Simulation summary

Q: What does HSEsol give for the point defect Au$_\text{i}^{0}$ in Au1 Bi1 Cu5 Sn5 [P1, triclinic] (24-atom supercell)?
A: The average DOS within approximately ±0.4 eV of the Fermi level is 0.294 states/eV per atom.

Q: What does r2SCAN+rVV10 give for the point defect Ti$_\text{Mo}$ in Cr1 Mo2 N4 V1 [P$\bar{6}$m2, hexagonal] (1 out of 8)?
A: The average DOS within approximately ±0.4 eV of the Fermi level is 0.441 states/eV per atom.